Simulation summary

Formula	Space group	System	Functional	Result
intermetallic PdNiIn2Bi	P3m1, No. 156	(10-10)-plane biaxial strain: +2.25%, cell clamped out of plane	PET-OMat-S (machine-learned potential)	strain-induced change in total energy 9.733 meV per atom; mean in-plane stress (negative in compression) 3.046 GPa
MgHg5S6	R32	-	SevenNet-l3i5 (machine-learned potential)	enthalpy of formation -0.3 eV/atom
intermetallic RaCr2Bi2	I4/mmm, No. 139	(110)-plane biaxial strain: +2%, cell clamped out of plane	HSE06 hybrid DFT	D(E) averaged from about 0.2 eV below to about 0.2 eV above EF 0.340 states/eV per atom; largest local magnetic moment (spin contribution) 3.965 μ_B
mercury calcium germanide (Hg2CaGe)	Fm-3m, No. 225	-	OFR2	computed band-gap energy 0.0 eV